Calculated properties

CuZnP4O12 (C2/c) by r2SCAN and HSE06 -> highest LO frequency of the IR-active modes 1369 cm⁻¹
ordered Cs0.5Li0.5Cl (C2/c, no. 15) by r2SCAN and r2SCAN+rVV10 -> highest LO frequency of the IR-active modes 437 cm⁻¹
Li2O2 (P-62m) by DFT-r2SCAN -> highest LO frequency of the IR-active modes 686 cm⁻¹
MgP2 (Pna21, no. 33) by DFT-r2SCAN -> highest LO frequency of the IR-active modes 466 cm⁻¹
Ca2MnO4 (I4/mmm) by r2SCAN+U and HSE06 -> highest LO frequency of the IR-active modes 868 cm⁻¹
titanite-type CaGe2O5 (C2/c, no. 15) by DFT-r2SCAN -> highest LO frequency of the IR-active modes 852 cm⁻¹
AsPO4 (Pnma, no. 62) by r2SCAN and r2SCAN+rVV10 -> highest LO frequency of the IR-active modes 1268 cm⁻¹
NaFe(SO4)F·2H2O (P21/m, no. 11) by r2SCAN+U and HSE06 -> highest LO frequency of the IR-active modes 3636 cm⁻¹
Sr2FeO3Br (P4/nmm, no. 129) by r2SCAN+U+rVV10 and HSE06 -> highest LO frequency of the IR-active modes 693 cm⁻¹
Mg2MnF6 (P-31m, no. 162) by r2SCAN+U and HSE06 -> highest LO frequency of the IR-active modes 594 cm⁻¹
YbMgNiH4 (P213, no. 198) by DFT-r2SCAN -> highest LO frequency of the IR-active modes 1587 cm⁻¹
CuAlSnS4 (Imma, no. 74) by DFT-r2SCAN -> highest LO frequency of the IR-active modes 419 cm⁻¹